Calculated properties

[r2SCAN+D3(BJ)] Y3Au2Ga (P4/mmm): average volume per atom = 23 A^3/atom
[DFT (PBEsol)] Al6AsP3Sb2 (P1, No. 1): hole effective mass mh* harmonically averaged over directions = 0.396 m_0, isotropic shear modulus μ (Hill approximation) = 38.01 GPa, polycrystalline Young's modulus (Hill) = 96.84 GPa, Poisson's ratio (Hill) = 0.274, Vickers hardness (empirical model) = 5.740 GPa
[PET-OMAD-S (machine-learned potential)] ZnHgSeTe (P3m1, No. 156): compression modulus = 48 GPa
[r2SCAN meta-GGA] TaTi4Al5 (P4/mmm, No. 123): electron-phonon resistivity at 300 K = 19 uOhm cm
[r2SCAN meta-GGA] CdHg3Te4 (Amm2, No. 38): average volume per atom = 35 A^3/atom
[r2SCAN meta-GGA] TiPtAl (P63/mmc, No. 194), under uniaxial strain of +2.4% in the [11-20] direction: average volume per atom = 15 A^3/atom
[HSE06 hybrid DFT] BeCd2Zn5Te8 (R3m): theoretical minimum vertical band gap = 1.869 eV
[HSE06 hybrid DFT] Be2Zn2TeS3 (Cm, No. 8): theoretical electronic band gap = 3.0 eV